## solution-phase oxidation by HO2⁻ of the Si–Si linkage in Si(OH)3–SiH3 (a cluster mimicking silicon, with water as solvent), no additional explicit water molecules, 1 M etchant, stepwise oxidation
r2SCAN-D4/SMD//B3LYP-D4 results
remark: this method missed its lab check; with so few waters the separated reactants lie too high, so the etchant seems too reactive
Gibbs energy of activation at 25 °C taken as the largest increase from the reactants or any preceding minimum: 34.7 kJ mol⁻¹
log10 of the Eyring rate constant per bond (s⁻¹) at 25 °C and 1 M etchant: 6.7

## diamond cubic Si (Fd-3m), vanadium (V, which isn't a vacancy) on Si's site, in its lowest form at each charge
HSE06 results
ΔE_form at ε_vol = -1.5% (hydrostatic), q = -1, E_F at VBM: 63 meV
ΔE_form at ε_vol = +1.5% (hydrostatic), q = -1, E_F at VBM: -64 meV
ΔE_f at -2% biaxial strain in the (001) plane, lowest-energy defect orientation, q = -1, E_F = E_VBM: -21 meV
ΔE_f at +2% biaxial strain in the (001) plane, lowest-energy defect orientation, q = -1, E_F = E_VBM: -299 meV
change in defect formation energy at -1% strain under uniaxial stress along [110] for charge state -1, most favorable orientation, Fermi level at the VBM: -53 meV
change in defect formation energy at +1% strain under uniaxial stress along [110] for charge state -1, most favorable orientation, Fermi level at the VBM: -68 meV

## formation of the AlI⁺/O⁻ ion pair in electron collisions with free AlOI molecules
r2SCAN-D4//ωB97X-D3(BJ) results
remark: not checked against measurements
thermochemical onset at 0 K: 11.67 eV

## N-terminated ε-TaN(10-11) with one Ta atom 0.6 Å below the surface replaced by B, relaxed B position: off-site
RPBE on rescaled rev-vdW-DF2 geometries results
remark: the same calculation in rev-vdW-DF2 missed its lab check on pure metals
B-on-Ta defect formation energy E_f (chemical potentials: gas-phase BH3 − 3/2 H2 for B, elemental solid for Ta): 0.57 eV
seg. energy (ref. like site at depth 3.7 Å, negative favors this site): -2.78 eV

## niobium trialuminide (NbAl3) (I4/mmm), D022 structure, in tension along [110], other stresses relaxed
r²SCAN results
E_strain at tensile strain ε = 1%: 1.6 meV per atom
E_strain at tensile strain ε = 2.5%: 9.2 meV per atom
E_strain at tensile strain ε = 5%: 34.2 meV per atom
E_strain at tensile strain ε = 7.5%: 71.5 meV per atom
E_strain at tensile strain ε = 10%: 118.2 meV per atom
E_strain at tensile strain ε = 12.5%: 171.9 meV per atom

## Cl substituting for Al at the Σ11 (113)[1-10] symmetric tilt grain boundary in L12 Al3Sc, solute coverage 1.81 atoms/nm²
PBEsol + Landauer transport results
remark: the same calculation in r2SCAN missed its lab check on pure metals' clean boundaries; may not be converged
ΔRA relative to the clean boundary: -0.15 fΩ m²
area-specific resistance: 1.56 fΩ m²
R̄: 47.4 %
G/A (Landauer): 0.3029 ×10¹⁵ S/m²

## amorphous Ga-Zn oxide (Ga:Zn = 1:5), Zn atom (neighbours O at 1.89, 1.93 and 1.99 Å; H at 1.81 Å; nearest metal Zn at 3.01 Å; 1.76 Å from the defect) at an O vacancy holding one H (charge -1; as H on metal; the missing O was bonded to 4 Zn; nearest metals Zn at 1.8 Å, Zn at 1.8 Å, Zn at 2.2 Å, Zn at 2.7 Å and Zn at 3.3 Å)
LAK ΔSCF on r2SCAN geometries results
remark: not checked against measurements; a learned potential made the glass; metals trap two of the electrons, and in HSE06 such forms are almost never as stable as charge +1; without the cell's charged background, about 0.2 eV higher per unit of positive charge
Zn 2p XPS binding energy shift vs. the mean over Zn atoms in the defect-free film: 0.31 eV

## reaction Ru(acac)2(CO)2(g) + 1/3 CH3CH(CH3)OH(g) → Ru(s) + Hacac(g) + 1/3 CH3C(CH3)O(g) + 10/3 CH2CO(g) + 1/3 CO2(g), Hacac: acetylacetone (enol), acac: acetylacetonate
ωB97M-V with measured sublimation enthalpies results
remark: this method missed its lab check
ΔH_r at 298 K: 3.96 eV

## polar orthorhombic (Pca21) HfO2, (101) thin film, 0% biaxial misfit strain, collective polarization reversal with the roles of the polar and spacer layers interchanged
r²SCAN results
remark: the same calculation in r2SCAN+rVV10 missed its lab check; real films switch at far lower fields
E_c (intrinsic, max. path slope, forward): 13.5 MV/cm
intrinsic coercive field from the maximum slope of the switching path, backward: 13.6 MV/cm

## Al(CH3)Cl adsorbed on Mo(321)
r2SCAN+rVV10//rev-vdW-DF2 results
remark: the same calculation in rev-vdW-DF2 missed its lab check; some starts fell apart, so it may be short-lived
reaction energy to form it from solid aluminum and gaseous CH4, HCl and H2: -3.06 eV

## 4H-silicon carbide (P6_3mc), P–O defect pair (PSi–OC), 4H polytype, charge +2, spin 1/2, on the hexagonal site of C and the quasi-cubic site of Si, about Cs symmetry, nucleus: Si with 4 C at 1.87 to 1.91 Å, 2.91 Å from the atom with the most spin
DD-PBE0 on HSE06 geometries results
remark: the isotropic part lacks core polarization
²⁹Si a_iso: -32.5 MHz
A_dip(²⁹Si) (A∥ = A_iso + 2A_dip): -3.99 MHz

## gas-phase reaction Te(tBu)2 + HF → Te(tBu)F + isobutane
ωB97M-V//PBE0-D3(BJ) results
remark: not checked against measurements; the barrier from the reactants' complex may be much higher
ΔH^‡ at 298 K for one step, referenced to isolated reactants: 199.8 kJ mol⁻¹
ΔG‡ (298 K, 1 bar), one step, relative to separated reactants: 238 kJ mol⁻¹
ΔG‡ (500 K, 1 bar), one step, relative to separated reactants: 266 kJ mol⁻¹
ΔG‡ (700 K, 1 bar), one step, relative to separated reactants: 294 kJ mol⁻¹

## gas-phase reaction La(Me-amd)3 + H2O → La(OH)(Me-amd)2 + HMe-amd, Me-amd: N,N'-dimethylacetamidinato
transition-state theory on ωB97M(2)//PBE0-D3(BJ) results
remark: not checked against measurements; the saddle lies below the separated products; the reactants first form a complex; the barrier from the reactants' complex may be much higher
base-10 logarithm of the per-molecule reaction rate in s⁻¹ at 200 °C and p(co-reactant) = 100 Pa: 6.9
base-10 logarithm of the per-molecule reaction rate in s⁻¹ at 300 °C and p(co-reactant) = 100 Pa: 5.9
base-10 logarithm of the per-molecule reaction rate in s⁻¹ at 400 °C and p(co-reactant) = 100 Pa: 5.0

## α-AlF3(01-12), five-coordinated site, reaction Al(NMe2)* + F* + Ga(NMe2)3(g) → Al(NMe2)2* + GaF(NMe2)2(g) at a top Al atom (originally bonded to 5 F), A = 1.92 nm² per surface cell
rev-vdW-DF2//r2SCAN+rVV10 results
remark: not checked against measurements; a state may be metastable
reaction energy for uptake of the ligand: 0.84 eV

## N interstitial at the Σ9 (221)/[1-10] symmetric tilt GB in CsCl-type NiAl, Γ = 1/0.74 atoms/nm²
RPBE results
remark: not checked against measurements
energy of the solute at its most stable segregation site minus that at an interstitial site in bulk NiAl: -1.21 eV

## unimolecular decomposition NbO2⁻ → O⁻ + NbO in vacuum
ωB97M-V//ωB97X-D3(BJ) results
remark: not checked against measurements; unsure, as CCSD(T) disagrees; spin-contaminated
ΔE of dissociation at 0 K: 6.66 eV

## O9 Ti5 (P-1)
rev-vdW-DF2 results
remark: not checked against measurements; its phonons are doubtful; open d shells are described poorly without a U
Δ_fH at T = 298 K, harmonic, referenced to Ti(s) + O2(g) at p(O2) = 1 bar: -3.164 eV/atom

## arsenic dangling bond with two Ga back-bond neighbors near the interface between Al2O3 and As-terminated GaAs(001), 0.7 Å into the GaAs from interface 1, the upper As-terminated (001) face of GaAs against Al2O3, total charge 0, reaction: among the atoms of As• + H2O, a step that breaks O-H and forms As-H and Al-O
LC-ωPBE results
remark: one path at one site in one model; the reactants have a lower arrangement; not checked against measurements
IS energy referenced to the separated reactants, neutral dangling bond and gas-phase H2O: -0.80 eV

## α-cristobalite SiO2(101) with 4.9 single silanols per nm², band of the Hf-O stretch of OH bonded to Hf (the 3rd highest in wavenumber of 3 such; 2 modes per cell) at the reacting site before the step Hf-O-H* + ZrCl4 → Hf-O-ZrCl3* + HCl (earlier: HfCl4 binds at O-H and loses Cl as HCl, then H2O replaces the grafted group's Cl with OH, releasing HCl (three times)), 1.6 nm² cell
r2SCAN+rVV10 results
remark: such values missed their lab check in r2SCAN+rVV10
lower end of the band's harmonic frequency range: 536 cm^-1
ω_harm (highest mode of the band): 552 cm^-1
vibrational wavenumber (harmonic, probing field normal to the surface): 538 cm^-1
harmonic wavenumber for an electric field parallel to the surface: 546 cm^-1

## copper (Cu) (Fm-3m), biaxial tension, ε_xx = ε_yy, σ_zz = 0, z ⊥ (111)
r²SCAN results
mean in-plane Cauchy stress at a biaxial strain of 0.8%: 2.37 GPa
mean in-plane Cauchy stress at a biaxial strain of 2%: 5.45 GPa
mean in-plane Cauchy stress at a biaxial strain of 4%: 9.40 GPa
mean in-plane Cauchy stress at a biaxial strain of 6%: 12.1 GPa
mean in-plane Cauchy stress at a biaxial strain of 8%: 14.0 GPa
mean in-plane Cauchy stress at a biaxial strain of 10%: 15.2 GPa

## Pd segregant at the N-terminated Cu(111)/WC-type TaN(0001) coincidence interface, substitutional solute on the Cu sublattice at 0.8 Å from the interfacial plane, 0.66 nm² per solute, 4:3 supercell matching, rotation 30°, in-plane strain in TaN of -0.6% and -0.6%
r²SCAN results
remark: not checked against measurements; an idealized interface, with no sites tried inside the TaN
segregation energy ΔE_seg from a bulk Cu substitutional site (negative if bound): 0.49 eV

## Mg-substituted rutile TiO2 (8-f.u. supercell, 1 Mg_Ti, 1 oxygen vacancy), most stable candidate in the search, -2% biaxially strained (001) layer with Cm symmetry, rutile prototype axes with b ≥ a, monodomain at 0 K with no strain relaxation
LDA results
remark: the same calculation in r2SCAN+rVV10 missed its lab check; the cell is polar, so this may be a frozen ferroelectric's response; undoped rutile TiO2 comes out much too soft
mean static relative permittivity: 65.7
static k value in the film thickness direction: 74.7
total (electronic + ionic) dielectric constant along a: 61.3
static dielectric tensor component ε_bb: 61.3
static permittivity ε_c: 74.7

## α-PbO2-type TiO2 with 2 Gd substituted for Ti and 1 O vacancy per 16 formula units, lowest-energy configuration found, zero stress
HSE06 on r2SCAN+rVV10 geometries results
remark: the same calculation in r2SCAN+rVV10 missed its lab check; the rutile cell is partly reconstructed; the rutile cell can't hold a distortion that may lower it; the α-PbO2-type cell is partly reconstructed; these methods wrongly put other TiO2 phases below rutile; the α-PbO2-type cell's phonons weren't tested
energy relative to rutile: -50.8 meV per formula unit

## an isolated pair of neutral Kr and Rh atoms, lowest electronic state found, spin-unrestricted
scalar-relativistic r2SCAN results
⟨S²⟩ at 2.2 Å: 0.77
⟨S²⟩ at 2.4 Å: 0.92
⟨S²⟩ at 2.6 Å: 3.75
⟨S²⟩ at 2.8 Å: 3.75
⟨S²⟩ at 3 Å: 3.75